{"compound": "SrAu2GeS2Se2", "space_group": "P1", "method": "SevenNet-0 (machine-learned potential)", "remark": "doubtful: it relaxed to a cell whose proportions differ from the given one's by over 8%", "isotropic shear modulus μ (Hill approximation) [GPa]": 3.21, "Hill-averaged Young's modulus [GPa]": 8.33, "ω_max(Γ) of the simulation cell [cm⁻¹]": 321.4, "ΔE vs. C2 order [meV per atom]": -15.14, "Poisson's ratio (Hill)": 0.298, "longitudinal wave velocity of the polycrystalline aggregate [km s⁻¹]": 1.460}